Simulation summary

Task: estimate the r2SCAN meta-GGA result for MgGeN2 in P3m1.
Answer: shear modulus (Hill average) 78.82 GPa, Young's modulus (Hill average) 200.0 GPa, elastic constant C11 270.2 GPa, elastic constant C12 98.99 GPa and elastic constant C13 66.88 GPa